crystal & symmetry & case & functional & change of net moment without 4f moments [μB] \\
\hline
KPrS2O8 & P-1 & V_S (q = 0), 2i site at (0.28, 0.8, 0.95), S-rich conditions & DFT (r2SCAN) & 0.0 \\